Calculated properties

HSE06 hybrid DFT gives Ge on Si's site next to Zn on Si's site in diamond cubic Si (Fd-3m) (charge +1, spin 3/2, about C3v symmetry, nucleus: Ge with 3 Si at 2.39 Å and 1 Zn at 2.49 Å, part of the defect, 2.49 Å from the atom with the most spin) (remark: the ground state is unsure; probably depends on the cell's size; sensitive to the k-mesh; the isotropic part lacks core polarization) a smallest-magnitude principal value of the ⁷³Ge hyperfine tensor of -2.03 MHz, a ⁷³Ge A-tensor principal component (second largest in magnitude) of -2.03 MHz and a principal ⁷³Ge HFCC of greatest magnitude of -16.5 MHz.
HSE06 hybrid DFT gives the (Ge_Si + Va_C) complex in 4H-silicon carbide (4H polytype, charge +1, spin 1/2, on the hexagonal site of Si and the quasi-cubic site of C, about Cs symmetry, nucleus: Ge with 3 C at 1.95 to 2.01 Å, part of the defect, 3.12 Å from the atom with the most spin) (remark: the isotropic part lacks core polarization) a smallest-magnitude principal value of the ⁷³Ge hyperfine tensor of -77.1 MHz, a ⁷³Ge A-tensor principal component (second largest in magnitude) of -78.4 MHz and a principal ⁷³Ge HFCC of greatest magnitude of -99.5 MHz.
HSE06 hybrid DFT predicts that Va_Ge in rutile germanium dioxide (#136) (charge -3, spin 1/2, about C1 symmetry, nucleus: Ge with 6 O at 1.86 to 1.92 Å, 1.92 Å from the atom with the most spin) (remark: the isotropic part lacks core polarization) has a smallest-magnitude principal value of the ⁷³Ge hyperfine tensor of 10.5 MHz, a ⁷³Ge A-tensor principal component (second largest in magnitude) of 10.6 MHz and a principal ⁷³Ge HFCC of greatest magnitude of 11.4 MHz.
HSE06 hybrid DFT predicts that the (Va_Ge + F_i) complex in zinc-blende GeSi (an ordered alloy, charge -2, spin 1/2, about Cs symmetry, nucleus: Ge with 3 Si at 2.39 to 2.45 Å, with the most spin, mean of 2 alike) (remark: the isotropic part lacks core polarization) has a smallest-magnitude principal value of the ⁷³Ge hyperfine tensor of -207 MHz, a ⁷³Ge A-tensor principal component (second largest in magnitude) of -208 MHz and a principal ⁷³Ge HFCC of greatest magnitude of -236 MHz.
HSE06 hybrid DFT predicts that C on Si's site next to Ge on Si's site in α-quartz SiO2 (P3221) (charge +1, spin 1/2, about C1 symmetry, nucleus: Ge with 4 O at 1.71 to 1.82 Å, part of the defect, 4.14 Å from the atom with the most spin) (remark: the isotropic part lacks core polarization) has a smallest-magnitude principal value of the ⁷³Ge hyperfine tensor of 0.02 MHz, a ⁷³Ge A-tensor principal component (second largest in magnitude) of 0.12 MHz and a principal ⁷³Ge HFCC of greatest magnitude of 0.12 MHz.
HSE06 hybrid DFT gives Ge_Al in aluminum nitride (charge 0, spin 1/2, about Cs symmetry, nucleus: Ge with 4 N at 1.97 to 2.00 Å, part of the defect and with the most spin) (remark: this charge is never the stable one; the isotropic part lacks core polarization) a smallest-magnitude principal value of the ⁷³Ge hyperfine tensor of -580 MHz, a ⁷³Ge A-tensor principal component (second largest in magnitude) of -580 MHz and a principal ⁷³Ge HFCC of greatest magnitude of -604 MHz.
HSE06 hybrid DFT gives Va_Ge in germanium (at the measured lattice, charge -2, spin 1, about C3v symmetry, nucleus: Ge with 4 Ge at 2.45 to 2.47 Å, 4.27 Å from the atom with the most spin, mean of 6 alike) (remark: the ground state is unsure; probably depends on the cell's size; sensitive to the k-mesh; the isotropic part lacks core polarization) a smallest-magnitude principal value of the ⁷³Ge hyperfine tensor of -2.40 MHz, a ⁷³Ge A-tensor principal component (second largest in magnitude) of -2.51 MHz and a principal ⁷³Ge HFCC of greatest magnitude of -5.75 MHz.
HSE06 hybrid DFT predicts that the (Ge_Si + Va_N) complex in β-silicon nitride (#176) (charge 0, spin 1/2, on the N site with 3 Si at a mean 1.73 Å, about Cs symmetry, nucleus: Ge with 3 N at 1.90 to 1.95 Å, part of the defect, 2.71 Å from the atom with the most spin) (remark: the isotropic part lacks core polarization) has a smallest-magnitude principal value of the ⁷³Ge hyperfine tensor of 70.8 MHz, a ⁷³Ge A-tensor principal component (second largest in magnitude) of 85.5 MHz and a principal ⁷³Ge HFCC of greatest magnitude of 89.3 MHz.
HSE06 hybrid DFT gives Ge_N in gallium nitride (charge +1, spin 1, about C3v symmetry, nucleus: Ge with 4 Ga at 2.26 to 2.35 Å, part of the defect and with the most spin) (remark: the isotropic part lacks core polarization) a smallest-magnitude principal value of the ⁷³Ge hyperfine tensor of 0.01 MHz, a ⁷³Ge A-tensor principal component (second largest in magnitude) of 0.01 MHz and a principal ⁷³Ge HFCC of greatest magnitude of 42.7 MHz.